Computed values

[PBE0-D3(BJ) on r2SCAN+rVV10 geometries] vitreous As2Se3, one H2 molecule, site of lowest insertion energy in one supercell, nearest atom of the unperturbed glass 3.09 Å from its center, tightest contact H–As 3.01 Å (remark: not checked against measurements; a learned potential made the glass): insertion energy (from the gas phase, negative when bound) = -0.14 eV
[PBEsol on r2SCAN geometries] Ni atom inserted into amorphous ZrO2, q = +3, midgap Fermi level, mean over the most stable site in each supercell (remark: not checked against measurements; a learned potential made the glass): E_sol (ref. bulk Ni) = 1.84 eV, incorporation energy relative to an isolated Ni atom = -3.62 eV
[RPBE on r2SCAN geometries] gold dialuminide [Fm-3m], Bi on the Au site (remark: not checked against measurements): defect formation energy of dissolved Bi, chemical potentials fixed by bulk Bi and bulk Au = 2.86 eV
[r2SCAN+rVV10 on rescaled r2SCAN geometries] Ta2AlC [P6_3/mmc], fluorine trapped by the aluminum vacancy, relative to the vacancy-free host, F adjacent to 2 Al and 2 Ta, HF as F source and H2 as by-product, pure Al as reservoir for the removed Al (remark: not checked against measurements): heat of solution without zero-point correction = 2.16 eV, impurity solution energy after r2SCAN zero-point correction = 2.10 eV